DFT results

surface of dried amorphous SiO2, with exposed Si atoms under strain and 1.4 free OH per square nanometre, surface Si atom (bonded to 4 O, and to N of the adsorbate; 1.5 Å below the adsorbate-free surface's top heavy atom) beside intact adsorbed N2H4, adsorption density 0.69 nm⁻² by r2SCAN+rVV10 (remark: one small patch, and a learned potential made the glass; the surface is metastable, as it has a lower form) => minimum bond distance r_min(Si–O) 1.69 Å, longest Si–O bond length 1.75 Å, distance from surface Si to the bonded N atom of the adsorbate 1.90 Å